At the PBEsol level, weberite-type La$_{3}$O$_{7}$Ta (+1% axial strain in the [100] direction) shows a frequency of the lowest Γ-point optical mode (negative values denote imaginary frequencies) of -30.54 cm⁻¹, a relative permittivity ε$_{r}$ (electronic contribution, averaged over directions) of 4.924 and a polarization-averaged long-wavelength refractive index of 2.219.
According to RPA@r2SCAN, PV [P$\bar{6}$m2] has a formation energy of -0.8 eV atom⁻¹. In experiments on PV (P63/mmc), the formation enthalpy is -255.2 kJ/mol (298 K).
According to PBEsol, Pd3Au [I4/mmm] has a Drude plasma energy ħω_p averaged over directions of 5.270 eV, a Drude plasma frequency for light polarized in the basal plane of 5.493 eV, a Drude plasma frequency for light polarized along c of 4.793 eV, a product of resistivity and electron mean free path, averaged over directions of 7.527 10⁻¹⁶ Ω m², an in-plane ρ$_{0}$ × λ (⊥ c) of 7.383 10⁻¹⁶ Ω m² and a (ρλ)_c of 7.833 10⁻¹⁶ Ω m².
At the PET-OMAD-S (machine-learned potential) level, CuAl7 [Pmmm] shows an atomic volume of 15 Å^3/atom.
At the optB88-vdW level, Rb2Li2PbO4 [C2/m] shows a formation energy of -1.7 eV atom⁻¹.
At the LDA level, Ge$_{2}$W [P6$_{2}$22] shows a calculated band gap of 0.0 eV.
At the HSE06 level, rhombohedral LaCrO3 (remark: not the ground state) shows a calculated band gap of 3.6 eV. Measurements on LaCrO3 (orthorhombic, Pnma) find an optical gap of 3.4 eV (optical measurement).
According to PBEsol, GaLiSrZn$_{2}$ [Imm2] (remark: without LO-TO splitting) has a highest phonon wavenumber at q = 0 (without LO–TO splitting) of 364 cm⁻¹.
According to HISS, Mg4ZnSe5 [R3m] has a frequency of the lowest Γ-point optical mode (negative values denote imaginary frequencies) of 34.87 cm⁻¹.
According to PBEsol, GeLi$_{2}$O$_{3}$ [Cmc2$_{1}$] (remark: without LO-TO splitting) has a highest phonon wavenumber at q = 0 (without LO–TO splitting) of 782 cm⁻¹.
According to GW (G0W0@HSE06), LiNbO2 [P63/mmc] (-1% uniaxial strain along [11-20]) has a calculated band gap of 2.6 eV.
At the r2SCAN level, GeSSeSn [Cm] shows an atomic volume of 25 Å^3/atom.